{"compound": "ordered CdSe₀.₂₅Te₀.₇₅", "space_group": "Pc, monoclinic", "system": "neutral V_Te (site 2 of 3), calculated in a cell of 32 atoms", "method": "PBEsol", "average outward breathing displacement of the defect's nearest neighbours [angstrom]": -0.352, "max. displacement of host atoms [angstrom]": 1.020}